DFT results

r2SCAN meta-GGA gives an Al atom occupying an Y lattice site complexed with a Zr atom occupying an Y lattice site in bixbyite yttrium oxide (charge -1, on the Y site with 6 O at 2.25 to 2.33 Å, atom: Al with 3 O at 1.82 to 1.86 Å and 2 Y at 2.98 to 2.99 Å, part of the defect) a Bader charge of Al (ground state) of 1.39 e.

HISS predicts that a Si vacancy containing 3 H atoms close to the interface between HfO$_{2}$ and the underlying Si(001) (in the silicon, 3.1 Å away from interface 1 with HfO$_{2}$, top (001) face) (remark: one site in one model; the same calculation in HSE06 missed its lab check) has a transition level above valence band of Si (+1/0) of 0.38 eV and a transition level above valence band of Si (0/-1) of 1.26 eV.

ωB97X-D3(BJ) gives the gas-phase ligand-exchange reaction CrO$_{2}$Cl$_{2}$ + SiH(CH$_{3}$)$_{3}$ → CrH(O)$_{2}$Cl + SiCl(CH$_{3}$)$_{3}$ an activation entropy at 298 K and 1 bar (from separated reactants, singlet path) of -171.1 J/(mol K) and a zero-point contribution to the activation enthalpy (from separated reactants, singlet path) of 3.3 kJ/mol.

r2SCAN meta-GGA predicts that N on P's site next to a vacancy of P in zinc-blende GaP in F-43m (charge +3, Cs symmetry) has a bond length N-Ga (the shortest at the defect, 64-site cell, one k-point) of 1.952 Å and a net spin moment of 0 μB.

ωB97X-D3(BJ) predicts that gaseous Al(GeH2F)F2 (remark: a species has a lower isomer) has a dipole moment of 1.98 D.

ωB97M-V//r2SCAN+rVV10 predicts that the reaction Hf* + 4 F* + 3 Hacac(g) → Hf vacancy + HfF(acac)3(g) + 3 HF(g) at a top Hf atom (originally bonded to 6 F) on ($\bar{1}$11)-oriented HfF$_{4}$ surface (periodic surface cell, 1.78 nm² in area) (remark: r2SCAN+rVV10 missed its lab check on which materials etch) has an overall reaction energy per atom removed of 2.39 eV.

r2SCAN with half a core hole gives an O atom (neighbours Zn at 1.95 Å (which has 4 O), Zn at 1.97 Å (4 O), Zn at 2.01 Å (4 O), In at 2.28 Å (5 O)) in a-In-Zn-O (cation ratio In:Zn = 1:3) (undefected host, quenched structure no. 5, broadening width 1 eV, energies corrected to reproduce the experimental peak in ZnO) (remark: not checked against measurements; a learned potential made the glass) a peak cross-section of the O K-edge absorption (1st of 3 peaks) of 1.00 Mb, a peak cross-section of the O K-edge absorption (2nd of 3 peaks) of 0.96 Mb and a peak cross-section of the O K-edge absorption (3rd of 3 peaks) of 0.82 Mb.

rev-vdW-DF2 gives the dissociation of adsorbed SiH$_{2}$I$_{2}$ into adsorbed SiHI$_{2}$ and H on CO-precovered Co/Si-terminated CoSi(100) (3.4 CO/nm²) (slab area 1.17 × 10⁻¹⁴ cm² per cell) (remark: this method missed its lab check on clean surfaces' barriers; an adsorbed state may be short-lived) an activation barrier from the adsorbed reactant of 0.25 eV.

PBE0-D3(BJ)//ωB97X-D3(BJ) gives gaseous ZrH(vinyl)3 (name: hydridotrivinylzirconium) (remark: not checked against measurements) a vertical ionization energy of 8.78 eV, an adiabatic ionization energy (the cation is rearranged) of 5.63 eV, an adiabatic electron affinity (the anion is rearranged) of 0.52 eV and an anion vertical detachment energy (the anion is rearranged) of 0.89 eV.

r2SCAN on r2SCAN+rVV10 geometries gives a W atom (in C8H20N3W; bonded to 3 N, and to N of the surface) of the adsorbed product of the step N-W(NtBu)2(NMe2)* + NH3 → N-W(NtBu)2(NH2)* + HNMe2 (earlier: W(NtBu)2(NMe2)2 binds at N-H and loses NMe2 as HNMe2) on β-Si$_{3}$N$_{4}$ (0001) with surface densities of 6.0 nm⁻² for NH$_{2}$ and 6.0 nm⁻² for NH (θ = 0.67 nm⁻²) (remark: the product may have lower forms) a Bader charge of W (ground state) of 2.46 e, a Bader charge of W (with the core hole, counting its charge) of 2.20 e and an adsorbate's gain of Bader electrons with the core hole (which overstates the charge transfer) of 0.33.

HSE06 hybrid DFT gives O-site C with added H close to the a-HfO$_{2}$/a-InGaZnO$_{4}$ interface (within non-crystalline InGaZnO$_{4}$, 0.9 Å from interface no. 1) (remark: one site in one model; the passivant doesn't stay bonded at the defect; its depth differs with its charge) a net spin moment (charge state +7) of 0.00 μB.

r2SCAN+rVV10 predicts that the band of the bend of OH bonded to Si (mixed with the Si-O stretch of OH bonded to Si; motion of the slab's own bonds; one mode per cell) at the reacting site before the step O-H* + SiMe3(NMe2) → O-SiMe3* + HNMe2 on Si0.5Ge0.5(100), with OH on each dimer's Si and H on its Ge, on alternate sides of the row (1.2 nm² cell) (remark: one random arrangement of the alloy) has a share of the named motion in the band of 42 %.